compound & symmetry & system & theory & remark & result \\
\hline
gaseous bis(acetylacetonato)platinum (Pt(acac)2) & - & C atom (bonded to H and 2 C; one of 2 alike), isolated molecule & HSE06 ΔSCF on r2SCAN+rVV10 geometries & its lab check passed, but lacked some of these elements & C 1s CEBE (vs. vacuum, calibrated to one measured line) 289.60 eV; XPS chemical shift of C 1s vs. C bonded to 4 H in CH4(g) -1.24 eV \\
(101) surface of α-cristobalite SiO2 bearing 2.4 trimethylsiloxy and 2.4 OH groups per square nanometer & - & B atom (in BCl2; bonded to 2 Cl, and to C of the surface) of reacted BCl3 (split into CH3BCl2 (with CH3 from the slab, with no bond to the surface) and Cl (on Si)), areal coverage of 0.61 per square nanometer & r2SCAN ΔSCF on r2SCAN+rVV10 geometries & its lab check passed, but had no case like this; one of several forms of this termination; other products may be lower; less sure, as electrons probably drifted into a level that the hole pulls down & binding energy Eb of the boron 1s level with respect to the vacuum level of the surface without adsorbates (calibrated to one measured line) 197.33 eV \\
amorphous Al2O3 with 7.2 OH per nm² & - & surface Al atom (bonded to 4 O, and to F of the adsorbate; 1.4 Å below the adsorbate-free surface's top heavy atom) beside reacted MoF6 (split into F5MoO (with O from the slab, with no bond to the surface) and F (on Al)), coverage 0.90 per nm² & PBEsol ΔSCF on r2SCAN+rVV10 geometries & its lab check passed, but had no case like this; one small patch, and a learned potential made the glass; the surface is metastable, as it has a lower form; includes a rearrangement of the slab; other products may be lower & aluminum 2p3/2 core-electron binding energy shift (ΔCEBE) from the same level in the substrate 0.35 eV \\
a-InGaZnO (In:Ga:Zn = 2:1:1) & - & In atom (bonded to 5 O; 3.75 Å from the defect) at interstitial H (charge -1; as H on metal; nearest metals Ga at 1.7 Å, Ga at 1.7 Å, Ga at 2.8 Å, Ga at 3.1 Å and Zn at 3.3 Å) & r2SCAN meta-GGA & not checked against measurements; a learned potential made the glass; usually not the lowest form at this charge; without the cell's charged background, about 0.2 eV higher per unit of positive charge; with the core hole its sign may differ & initial-state In 1s core-level shift (CLS) from the mean In binding energy in the defect-free film -0.28 eV; In 1s BE shift (initial state only, same atom, defective minus pristine) 0.01 eV \\
BBB* -> B2* + B* on PtSi(011) with Si termination, in the b < a < c setting & - & - & r2SCAN+rVV10//rev-vdW-DF2 & the same calculation in rev-vdW-DF2 missed its lab check; the surface itself rearranges & reaction barrier measured from the adsorbed reactant 1.12 eV \\
transition state 2 of the aqueous SiF3-NHSiH3 + H2SO4 reaction (Si-N cleavage, silicon nitride cluster model) & - & 3 further explicit waters, etchant at 1 mol/L, its parts already together, associative path; at this point: H transfer & B3LYP-D4/C-PCM & - & Si-N bond distance (bond to the leaving group) 1.772 Å; absolute value of the imaginary frequency 817 cm-1 \\
vanadium disilicide (VSi2) & P6222 & bound H–vacancy pair, with the vacancy on the Si site,, H coordinated by 2 V and 1 Si & r2SCAN meta-GGA & - & nearest H–V separation 1.84 Å; nearest H–Si separation 1.94 Å; off-center displacement of H from the vacancy at the nearest ideal Si site 1.06 Å \\
elementary step CH3NCH2* + * → CH2NCH2* + H* on NiSi2(111) with Si termination & - & - & optB88-vdW//rev-vdW-DF2 & not checked against measurements & reaction energy for separately adsorbed reactants and products 0.22 eV \\
otherwise hydrogen-saturated 2×1 silicon (001) surface & - & band of the rock of GeH3 bonded to Si (mixed with the rock of GeH3 bonded to Ge; motion of the slab's own bonds; 2 modes per cell) at the reacting site after the step Ge2H6(g) → GeH3* + GeH3* (at neighbouring atoms of two dimers in one row (bare Si and bare Ge)), cell area 2.4 nm² & r2SCAN+rVV10 & not checked against measurements; this method's intensities are noisy on Si and Ge, and weak ones by twofold or more; the product may have lower forms & infrared intensity per cell for polarization perpendicular to the surface 0.7 km/mol \\
bare TiN(100) & - & reaction [C4H7O]* + Ru(PhEt)(Et-chd) → [C4H7O]Ru(PhEt)* + Et-chd (Ru(PhEt)(Et-chd) = (1-ethyl-1,4-cyclohexadiene)(ethylbenzene)ruthenium) at a full inhibitor layer of butanal (bound by butanal → C4H7O* + ½ H2; 5.6 per nm²), 1.78 nm² cell & optB88-vdW//r2SCAN+rVV10 & not checked against measurements; from a constrained structure, not a true saddle & ETS − E(separated reactants) 4.29 eV \\
gas-phase dissociation CF2=CFCH=CH2⁻ → C2F3 + C2H3⁻ & - & parent molecule: 1,1,2-trifluoro-1,3-butadiene & ωB97M-V//ωB97X-D3(BJ) & not checked against measurements & fragmentation energy at 0 K 4.69 eV \\
isolated neutral B–Ag diatomic system & - & lowest state found, E(AB) − E(A) − E(B) & scalar-relativistic LDA & not checked against measurements & V(r = 0.4 Å) 918.7 eV; V(r = 0.45 Å) 669.0 eV; V(r = 0.5 Å) 500.5 eV; V(r = 0.6 Å) 292.2 eV; V(r = 0.7 Å) 167.7 eV; V(r = 0.8 Å) 95.91 eV \\
rutile-type TiO2 with 3 Te substituted for Ti per 8 formula units & - & SG C2, 1 SQS cell, unstressed & GGA-PBEsol & not checked against measurements & lowest non-acoustic phonon frequency at the gamma point (24-atom cell, LO-TO splitting omitted) 79 cm-1; ω_max(Γ) (optical modes, 24-atom cell, no LO-TO splitting) 767 cm-1 \\
indium gallium zinc oxide (ZnInGaO4) & R3m & P on the O site, ordered configuration, Ga3Zn1-coordinated O site, defect charge -1, 1×10²⁰ defects per cm³, scattering by free carriers not included, in the relaxation time approximation at 300 K & r2SCAN + T-matrix and Boltzmann transport & this method missed its lab check on dopants that give free carriers; the defect's scattering is probably a little low; the real, disordered material conducts heat much less well & frequency below which phonons carry 50% of the heat 1.3 THz; phonon mean free path ℓ at which the normalised accumulated κ is 50% 290 nm \\
gaseous In(iPr)3 & - & name: triisopropylindium & B2GP-PLYP-D3(BJ)//ωB97X-D3(BJ) & not checked against measurements & vertical ionization energy 7.73 eV; adiabatic ionisation potential (AIP) 6.87 eV; EA_ad 0.47 eV; VDE of the anion 1.09 eV \\
gas-phase reaction Al(CH3)2F → Al(CH3)F + CH3 & - & - & ωB97M(2)//PBE0-D3(BJ) & not checked against measurements & heat of reaction, ΔH, at 298 K 352.5 kJ mol⁻¹ \\
gas-phase Sc(SiH3)3 fragmentation yielding Sc(SiH3)2 and SiH3 & - & - & r2SCAN-D4//ωB97X-D3(BJ) & not checked against measurements; an electronic state is unsure & energy required to break the bond at T = 0 K 2.18 eV \\
gaseous IrBr4⁻ & - & triplet, anion of: iridium tetrabromide & ωB97X-D3(BJ) & - & vibrational zero-point energy 0.087 eV; minimum harmonic frequency ω_min 13 cm-1; highest harmonic vibrational frequency 267 cm-1 \\
clean copper (100) surface & - & ordered monolayer of the thiol C11H24S (R-SH → RS* + ½ H2, R = undecyl), 5.26 × 10¹⁴ molecules/cm², 2 per cell & BEEF-vdW on rev-vdW-DF2 geometries & not checked against measurements & substrate work function before coating 4.73 eV \\
gas-phase insertion Pt(MeCp)(CH3)3 + SiCl2 → Pt(SiCl2CH3)(MeCp)(CH3)2 & - & - & ωB97M-V//ωB97X-D3(BJ) & this method missed its lab check on transition metals' reaction enthalpies & reaction enthalpy ΔHr (298 K) -294.7 kJ mol⁻¹; reaction Gibbs free energy (T = 100 °C, p = 1 bar) -222.5 kJ mol⁻¹; reaction Gibbs free energy (T = 200 °C, p = 1 bar) -203.0 kJ mol⁻¹; reaction Gibbs free energy (T = 300 °C, p = 1 bar) -183.7 kJ mol⁻¹; reaction Gibbs free energy (T = 400 °C, p = 1 bar) -164.5 kJ mol⁻¹ \\
anatase TiO2 with 1 Zn for Ti and 2 F for O in 8 formula units & - & lowest arrangement found, stress-free, space group P-42m, the ideal anatase cell's axes a ≤ b & r2SCAN+rVV10 & this method missed its lab check & soft-mode frequency along the a axis 68 cm-1; soft-mode wavenumber along b 68 cm-1; soft-mode frequency along the c axis 300 cm-1; relative weight of the soft mode in the phonon part of the permittivity (E ∥ a) 0.14; soft-mode dielectric strength normalised to the sum over all polar phonons (E ∥ b) 0.14; soft-mode fraction of the ionic dielectric constant along c 0.29 \\
pristine Mo(110) & - & reaction SiH3(NiPr2) → SiH2(NiPr2)* + H* (SiH3(NiPr2) = (diisopropylamino)silane) at a full inhibitor layer of (dimethylamino)trimethylsilane (bound by SiMe3(NMe2) → SiC5H14N* + ½ H2; 2.0 per nm²), less one molecule per cell,, 1.54 nm² supercell, gas pressure 10 Pa & transition-state theory on r2SCAN+rVV10 & not checked against measurements; an upper limit; other bonds change too; with estimated vibrations & log10 of the net turnover frequency in s⁻¹ at 150 °C, neglecting competing reactions 4.3; log10 of the net turnover frequency in s⁻¹ at 250 °C, neglecting competing reactions 4.3; log10 of the net turnover frequency in s⁻¹ at 350 °C, neglecting competing reactions 4.3 \\
a-InGaZnO (In:Ga:Zn = 1:2:1) & - & O atom (bonded to 1 In, 1 Ga and 1 Zn; 3.58 Å from the defect) at interstitial H (charge -1; as a hydroxyl; nearest metals Ga at 2.3 Å, In at 2.5 Å, Ga at 2.6 Å, In at 2.8 Å and Ga at 2.9 Å) & r2SCAN meta-GGA & not checked against measurements; a learned potential made the glass; it may ionize in a larger cell; metals trap two of the electrons, and in HSE06 such forms are almost never as stable as charge +1; includes a lasting rearrangement of the glass; without the cell's charged background, about 0.2 eV higher per unit of positive charge; with the core hole its sign may differ & initial-state O 1s core-level shift (CLS) from the mean O binding energy in the defect-free film -0.23 eV; O 1s BE shift (initial state only, same atom, defective minus pristine) 0.16 eV \\
LaCo2B2 (lanthanum cobalt boride) & I4/mmm & DFT-r2SCAN optimised crystal structure & r2SCAN meta-GGA & - & ρ₀λ product along a (constant mean free path approximation) 16.4 ×10⁻¹⁶ Ω m²; (ρ₀λ)_c, constant mean free path 12.2 ×10⁻¹⁶ Ω m²; ρ×λ figure of merit (constant mean free path, from the isotropic average of the conductivity tensor) 14.7 ×10⁻¹⁶ Ω m² \\